Simulation summary

Calculations on Li3NbS4 (P-43m) (in the unit cell of Li3CrS4) with HSEsol yield a computed VBM–CBM gap of 3.7 eV.
Calculations on a two-dimensional structure of SnSe (+1% in-plane biaxial strain) with revPBE yield an E_vac − E_CBM of 3.3 eV.
Calculations on YTaO4 (P-4m2) with DFT (LDA) (remark: without LO-TO splitting) yield a highest Γ-point phonon frequency of 682 cm⁻¹. In experiments on YTaO4 (M fergusonite (monoclinic)), the highest zone-centre phonon is 825 cm⁻¹ (Raman-active modes only, Raman spectroscopy).
With RPBE, we obtain for Ba3HfTi2O9 (P4mm) an electron effective mass m* of 0.68 mₑ.
Calculations on BaCaHfZrO6 (I-4) (-0.5% biaxial strain in the (100) plane) with DFT (PBEsol) yield a m_h* (harmonic average over directions) of 1.269 mₑ, a strain energy of 0.833 meV/atom and an average of the two in-plane principal stresses (tension taken as positive) of -1.730 GPa.
With MACE-MPA-0 (machine-learned potential), we obtain for Li6O2ClBr (P4/mmm) (uniaxial [001] strain of +1.2%) a strain energy of 0.417 meV/atom and a uniaxial stress (+ tensile, − compressive) of 0.882 GPa.
Calculations on ZrSiC2 (P3m1) with revPBE (remark: doubtful) yield a m_h* (harmonic average over directions) of 1.180 mₑ.
With MACE-MPA-0 (machine-learned potential), we obtain for SnSi3Ge4 (P-43m) (+2% biaxial strain in the (001) plane, other dimensions held) a strain energy of 7.976 meV/atom and an average of the two in-plane principal stresses (tension taken as positive) of 2.567 GPa.
With GLLB-SC, we obtain for CdZn3Se4 (P-43m) a m_h* (harmonic average over directions) of 0.271 mₑ.
Calculations on Hf2NbCr2C5 (R3m) ((10-10)-layered antiferromagnetic order) with DFT (r2SCAN) yield a net magnetic moment μ of 0.0 μB/atom.
With DFT (PBE), we obtain for TaBiV2O10 (Pm) (on the lattice of TaNbV2O10) an electron effective mass m* of 1.43 mₑ.
Calculations on Hg5S3Se2 (I-4m2) with DFT (r2SCAN) yield a computed VBM–CBM gap of 0.0 eV.
With DFT (PBE), we obtain for ScP (Fm-3m) (under 16 GPa pressure) a DOS within ~0.2 eV of E_F of 0.131 states/eV per atom.
With DFT (PBEsol), we obtain for Ge5Sn (I-4m2) (uniaxial [001] strain of -0.75%) an avg. transverse strain ε_T of 0.226 %.
With DFT (r2SCAN), we obtain for KAg2Cl3 (Immm) a bulk modulus of 34 GPa.
With vdW-DF-cx, we obtain for a two-dimensional structure of MoSTe (remark: doubtful) an ionization energy of 4.4 eV.